Computed values

- amorphous TiO$_{2}$ network, one triplet O2 molecule: transition-state theory on PBE0-D3(BJ) on r2SCAN+rVV10 geometries (remark: not checked against measurements; a learned potential made the glass; the search can miss sites where the gas takes an electron or reacts; uncertain by an order of magnitude or more; a real film may be far more permeable; in some cells what the saddle joins is unconfirmed, or the gas is partly an ion, which semilocal DFT favours, or some of the gas's spin passes to the glass, or the barrier is only a lower bound for its path, or a lower path may be missing, or the top is approximate, as no saddle converged) log10 of the permeability in mol/(m s Pa) (dilute gas, 25 °C, median over 5 cells) -82.5, log10 of the permeability in mol/(m s Pa) (dilute gas, 200 °C, median over 5 cells) -57.8, log10 of the permeability in mol/(m s Pa) (dilute gas, 400 °C, median over 5 cells) -45.2
- amorphous Si$_{2}$N$_{2}$O network, one H2O molecule, at one cell's bottleneck, in a ring of 6 Si, 4 N and 2 O atoms, centred 1.89 Å from the nearest atom of the undisturbed glass, closest contact H to O 1.29 Å: transition-state theory on r2SCAN+rVV10 (remark: not checked against measurements; a learned potential made the glass; may hold only below about 10^2 Pa; for the intact gas, which may also react with the glass; uncertain by an order of magnitude or more; a real film may be far more permeable) log10 of the permeability in mol/(m s Pa) (that cell's, dilute gas, 25 °C) -64.3
- amorphous GeS2, one H2O molecule, at one cell's bottleneck, centred 2.58 Å from the nearest atom of the undisturbed glass, closest contact H to S 2.44 Å: transition-state theory on r2SCAN+rVV10 (remark: not checked against measurements; a learned potential made the glass; what the saddle joins is unconfirmed; the barrier is only a lower bound for its path; one of the path's saddles is unconfirmed, so the barrier may be too low; a lower path may be missing; uncertain by an order of magnitude or more; a real film may be far more permeable) log10 of the permeability in mol/(m s Pa) (that cell's, dilute gas, 200 °C) -16.4, log10 of the permeability in mol/(m s Pa) (that cell's, dilute gas, 400 °C) -15.8
- amorphous Na$_{2}$Si$_{2}$O$_{5}$ network, one H2O molecule, at one cell's bottleneck, in a ring of 4 Na, 2 Si and 6 O atoms, centred 0.4 Å from the nearest atom of the undisturbed glass, closest contact H to O 1.60 Å: transition-state theory on r2SCAN+rVV10 (remark: not checked against measurements; a learned potential made the glass; bonds of the glass change; for the intact gas, which may also react with the glass; a lower path may be missing; uncertain by an order of magnitude or more; a real film may be far more permeable) log10 of the permeability in mol/(m s Pa) (that cell's, dilute gas, 200 °C) -18.7, log10 of the permeability in mol/(m s Pa) (that cell's, dilute gas, 400 °C) -17.9
- Si$_{30}$B$_{8}$O$_{72}$ glass (a borosilicate with cation ratio B:Si = 4:15), one CO2 molecule, at one cell's bottleneck, in a ring of 9 Si, 1 B and 10 O atoms, centred 1.81 Å from the nearest atom of the undisturbed glass, closest contact C to O 2.49 Å: transition-state theory on r2SCAN+rVV10 (remark: not checked against measurements; the glass is a bond-switching model; may hold only below about 10^4 Pa; uncertain by an order of magnitude or more; a real film may be far more permeable) log10 of the permeability in mol/(m s Pa) (that cell's, dilute gas, 25 °C) -25.2
- amorphous La$_{2}$Si$_{2}$O$_{7}$ network, one N2 molecule, bottleneck geometry for a single cell: centre to nearest atom of the empty glass 1.9 Å, shortest guest–glass separation N···O 2.39 Å: transition-state theory on r2SCAN+rVV10 (remark: not checked against measurements; a learned potential made the glass; bonds of the glass change; what the saddle joins is unconfirmed; a lower path may be missing; the top is approximate, as no saddle converged; uncertain by an order of magnitude or more; a real film may be far more permeable) log10 of the permeability in mol/(m s Pa) (that cell's, dilute gas, 25 °C) -53.8, log10 of the permeability in mol/(m s Pa) (that cell's, dilute gas, 200 °C) -39.8, log10 of the permeability in mol/(m s Pa) (that cell's, dilute gas, 400 °C) -32.7, log10 of the permeability in mol/(m s Pa) (that cell's, dilute gas, 900 °C) -25.4
- amorphous TiSi$_{2}$O$_{6}$ network, one CH4 molecule, at one cell's bottleneck, in a ring of 3 Ti, 4 Si and 7 O atoms, centred 2.17 Å from the nearest atom of the undisturbed glass, closest contact H to O 2.09 Å: transition-state theory on r2SCAN+rVV10 (remark: not checked against measurements; a learned potential made the glass; uncertain by an order of magnitude or more; a real film may be far more permeable) log10 of the permeability in mol/(m s Pa) (that cell's, dilute gas, 25 °C) -48.9, log10 of the permeability in mol/(m s Pa) (that cell's, dilute gas, 200 °C) -36.4, log10 of the permeability in mol/(m s Pa) (that cell's, dilute gas, 400 °C) -30.1, log10 of the permeability in mol/(m s Pa) (that cell's, dilute gas, 900 °C) -23.5